Simulation summary

r²SCAN run on TaGe₉ (P3̄1m, no. 162) finished: magnetic moment per atom = 0.0 μB/atom
r²SCAN+rVV10 run on BaMn₂Te₂S (Pmmn, no. 59) finished: magnetic moment per atom = 0.0 μB/atom
r²SCAN run on Pt₃AlO₂ (P3̄m1, no. 164) (remark: the magnetic order is undecided) finished: magnetic moment per atom = 0.0 μB/atom
r²SCAN run on ReO3-type calcium hexafluorozirconate finished: magnetic moment per atom = 0.0 μB/atom
r²SCAN+rVV10 run on Zn₃Fe₂Al₄Te₁₂ (Cm, no. 8) (remark: the magnetic order is undecided) finished: magnetic moment per atom = 0.0 μB/atom
r²SCAN+rVV10 run on NaMo₃Se₃ (P6₃/m, no. 176) finished: magnetic moment per atom = 0.0 μB/atom
r²SCAN+U run on LaFeF₆ (P2₁/m, no. 11) finished: magnetic moment per atom = 0.0 μB/atom
r²SCAN run on Li₄O (R3̄m, no. 166) finished: magnetic moment per atom = 0.0 μB/atom